Calculated properties

| Compound | Space group | Method | Mean Bader charge (Cs) [e] | Mean Bader charge (Sb) [e] | Mean Bader charge (O) [e] |
|---|---|---|---|---|---|
| Cs4Sb2O5 | Cm | r²SCAN+rVV10 | 0.83 | 1.68 | -1.34 |